Computed values

compound	system	method	remark	net Bader charge of the neon atom [e]	maximum atomic displacement of the glass [Å]	deformation energy of the glass [eV]
non-crystalline ZrSiO$_4$	one Ne atom, at one cell's bottleneck, in a ring of 3 Zr, 2 Si and 5 O atoms, centred 1.99 Å from the nearest atom of the undisturbed glass, closest contact Ne to O 2.25 Å, at the transition state	r2SCAN+rVV10	a learned potential made the glass	-0.05	0.48	0.43